Simulation summary

With r2SCAN, we obtain for SnAg<sub>2</sub>Mg<sub>8</sub> (Imm2, No. 44) an avg. Bader vol. (Mg) of 9.1 Å^3, an avg. Bader vol. (Ag) of 52.8 Å^3 and an avg. Bader vol. (Sn) of 54.6 Å^3.
With r2SCAN, we obtain for OsEuO<sub>4</sub> (P-1, No. 2) a 5d-projected electron count per Eu site in the occupied bands of 1.0, a centre of gravity of the occupied Eu 5d states with respect to the Fermi energy of -4.25 eV, a 4f-projected electron count per Eu site in the occupied bands of 6.3, a centre of gravity of the occupied Eu 4f states with respect to the Fermi energy of -1.10 eV, a 5d-projected electron count per Os site in the occupied bands of 5.3 and a centre of gravity of the occupied Os 5d states with respect to the Fermi energy of -4.71 eV.
With r2SCAN, we obtain for Pd<sub>2</sub>NiCoAs<sub>2</sub> (Ibam, No. 72) a mean imaginary part of the interband dielectric function from 800 to 2500 nm of 29.
Calculations on C9H9N3O5 (P21) with r2SCAN+rVV10 yield a density of states effective mass for electrons of 15 mₑ, an electron effective density of states (Nc) at room temperature of 1.5e+21 cm^-3, a ΔE to next CB of 0.00 eV, an effective mass of holes of 5.1 mₑ, a density of states effective mass of holes of 5.4 mₑ and a VB effective density of states at room temperature of 3.1e+20 cm^-3.
Calculations on PtCoSc<sub>4</sub> (C2/c, No. 15) with r2SCAN yield a shortest Sc–Co bond length of 2.60 Å and a shortest Sc–Pt bond length of 2.77 Å.
Calculations on C<sub>24</sub>H<sub>18</sub>N<sub>10</sub>O<sub>10</sub> (P-1, No. 2) with r2SCAN+rVV10 yield an effective mass m<sub>n</sub>* for electrons 2° away from the c axis of 2.5 mₑ, a m<sub>e</sub>* (⊥ bc) of 6.2 mₑ and a m<sub>e</sub>* at 11° from the (010) plane normal of 13 mₑ.
With r2SCAN+rVV10, we obtain for Re<sub>2</sub>OF<sub>8</sub> (C2/m, No. 12) an effective electron mass in the b direction of 9.1 mₑ, an electron effective mass at 13° from the a axis of 19 mₑ and a m<sub>e</sub>* at 13° from the ab-plane normal of 45 mₑ.
With r2SCAN, we obtain for InCu (P6/mmm, No. 191) a C<sub>abs</sub>/V of a small sphere in water (400–700 nm) of 12 μm²/μm³ and a C<sub>abs</sub>/V of a small sphere in water (700–1350 nm) of 3.3 μm²/μm³.
Calculations on KNa2NpO4 (Fmmm) with HSE06 yield a calculated smallest direct band-gap energy E<sub>g</sub>,dir of 3.32 eV.
Calculations on PuNiF<sub>6</sub> (R-3, No. 148) with r2SCAN+U yield a spin splitting between the valence band edges of 0.61 eV and a CBM offset between the two spin channels of 0.93 eV.
With HSE06, we obtain for YI<sub>2</sub> (R3m, No. 160) a calculated E<sub>gap</sub> of 0.93 eV.
Calculations on SnTi<sub>4</sub>Hf (P6/mmm, No. 191) with r2SCAN yield a calculated SOC-corrected band gap of 0.00 eV.
With r2SCAN, we obtain for CrThO<sub>10</sub>I<sub>2</sub> (P2<sub>1</sub>2<sub>1</sub>2<sub>1</sub>, No. 19) a magnitude of C<sub>Q</sub>(Th) of 1740 MHz and a position of the highest-frequency peak in the thorium NQR spectrum of 496 MHz.
With r2SCAN, we obtain for Fe3Ga2Si3 (P-1) an elastic modulus c<sub>45</sub> of -8.6 GPa, an elastic modulus c<sub>46</sub> of 4.0 GPa and an elastic modulus c<sub>56</sub> of -1.5 GPa.
With r2SCAN+rVV10, we obtain for C<sub>21</sub>H<sub>15</sub>FO<sub>2</sub>S (P2<sub>1</sub>, No. 4) an energy separation between the two highest valence bands of 0.07 eV.
With r2SCAN, we obtain for Ga<sub>5</sub>Ni<sub>4</sub>Co (P4/mmm, No. 123) an elastic shear modulus of 60.7 GPa, an E of 163 GPa, a Poisson's ratio ν of 0.35, a density ρ of 8.98 g/cm^3, a K of 178 GPa and a universal elastic anisotropy index of 2.4.
With r2SCAN+rVV10, we obtain for CsCl-type potassium iodide a bulk modulus B<sub>0</sub> of 17 GPa. As measured, it has a bulk modulus of 10.1 GPa (CsCl structure, high-pressure phase, equation-of-state fit extrapolated to zero pressure, high-pressure X-ray diffraction).
With r2SCAN, we obtain for MoWTa<sub>2</sub> (P4/mmm, No. 123) a 5d-projected electron count per Ta site in the occupied bands of 3.9, a centre of gravity of the occupied Ta 5d states with respect to the Fermi energy of -2.07 eV, a 5d-projected electron count per W site in the occupied bands of 5.0, a centre of gravity of the occupied W 5d states with respect to the Fermi energy of -2.04 eV, a 4d-projected electron count per Mo site in the occupied bands of 5.3 and a centre of gravity of the occupied Mo 4d states with respect to the Fermi energy of -1.92 eV.
Calculations on MnTl<sub>2</sub>CsBr<sub>5</sub> (I4/mcm, No. 140) with r2SCAN+U+rVV10 yield an average net Bader charge per Cs atom of 0.84 e, an average net Bader charge per Tl atom of 0.70 e, an average net Bader charge per Mn atom of 1.29 e and an average net Bader charge per Br atom of -0.71 e.
With r2SCAN, we obtain for Y3MgAg4 (P4/mmm) a magnesium electric field gradient (V<sub>zz</sub>) of 0.28 ×10²¹ V/m², an EFG asymmetry (Mg) of 0.00, a magnitude of C<sub>Q</sub>(Mg) of 1.35 MHz, a position of the highest-frequency peak in the magnesium NQR spectrum of 0.405 MHz, a silver electric field gradient (V<sub>zz</sub>) of 1.69 ×10²¹ V/m² and an EFG asymmetry (Ag) of 0.55.
Calculations on rhombohedral arsenic telluride with HSE06 yield a calculated smallest direct band-gap energy E<sub>g</sub>,dir of 0.56 eV, a calculated SOC-corrected band gap of 0.40 eV and a calculated E<sub>g</sub>^dir (with SOC) of 0.42 eV. In the lab, As2Te3 (C2/m) shows a band gap of 1.0 eV (298 K). In the lab, As2Te3 (amorphous) shows an optical gap of 0.83 eV (300 K, liquid quenched).
With r2SCAN, we obtain for Ru<sub>5</sub>VTa<sub>6</sub> (Cmmm, No. 65) an intraband plasma frequency of 3.81 eV, a root-mean-square Fermi velocity of 3.65 ×10⁵ m/s, a bulk resistivity × electron mean free path of 13.8 ×10⁻¹⁶ Ω m², a min. plasma freq. of 3.08 eV, a maximum Drude plasma frequency of 4.41 eV and a ρλ product along the best axis of 10.3 ×10⁻¹⁶ Ω m².
Calculations on neodymium orthoantimonate (NdSbO<sub>4</sub>) (P2<sub>1</sub>/c, No. 14) with r2SCAN yield an antimony electric field gradient (V<sub>zz</sub>) of 7.04 ×10²¹ V/m², an EFG asymmetry (Sb) of 0.21, a magnitude of C<sub>Q</sub>(Sb) of 92.4 MHz and a position of the highest-frequency peak in the antimony NQR spectrum of 27.5 MHz.
Calculations on ZnSrNa<sub>2</sub>As<sub>2</sub> (Pmc2<sub>1</sub>, No. 26) with r2SCAN yield a mean atomic volume of 23.4 A^3/atom.
Calculations on C<sub>2</sub>H<sub>2</sub>N<sub>10</sub>Rb<sub>2</sub> (P2<sub>1</sub>/c, No. 14) with r2SCAN+rVV10 yield a density of states effective mass for electrons of 7.0 mₑ, an electron effective density of states (Nc) at room temperature of 4.6e+20 cm^-3, a ΔE to next CB of 0.00 eV, an effective mass of holes of 16 mₑ, a density of states effective mass of holes of 15 mₑ and a VB effective density of states at room temperature of 1.4e+21 cm^-3.
Calculations on C<sub>5</sub>H<sub>6</sub>ClN<sub>3</sub> (P2<sub>1</sub>/c, No. 14) with r2SCAN+rVV10 yield an average electron effective mass of 3.80 mₑ.
With r2SCAN, we obtain for MoN (Pm-3m) a Mo-4d N(E<sub>F</sub>) per eV per Mo atom of 0.66 and a N-2p N(E<sub>F</sub>) per eV per N atom of 0.064.
With r2SCAN with spin–orbit coupling, we obtain for GaSi<sub>2</sub>HS (R3m, No. 160) a spin-orbit-induced spin splitting in the valence band of 0.00 meV and a spin splitting of the conduction band of 0.00 meV.
Calculations on C<sub>12</sub>H<sub>9</sub>ClN<sub>2</sub>S (P-1, No. 2) with r2SCAN+rVV10 yield an energy above the convex hull of 275 meV atom⁻¹, a cohesive energy (E<sub>coh</sub>) of 5.09 eV atom⁻¹ and a density ρ of 1.55 g/cm^3.
With r2SCAN, we obtain for ReLi<sub>4</sub>NaO<sub>6</sub> (C2/m, No. 12) an energy separation between the two highest valence bands of 0.09 eV.
With r2SCAN+rVV10, we obtain for CsBeMnSe3 (Cmcm) a magnitude of C<sub>Q</sub>(Be) of 0.194 MHz, a position of the highest-frequency peak in the beryllium NQR spectrum of 0.098 MHz, a manganese electric field gradient (V<sub>zz</sub>) of 2.31 ×10²¹ V/m², an EFG asymmetry (Mn) of 0.12, a magnitude of C<sub>Q</sub>(Mn) of 18.4 MHz and a position of the highest-frequency peak in the manganese NQR spectrum of 5.52 MHz.
Calculations on CeCa<sub>2</sub>LiTe<sub>4</sub> (P2/m, No. 10) with r2SCAN+rVV10 yield a net magnetic moment μ of 0.00 μ_B/atom.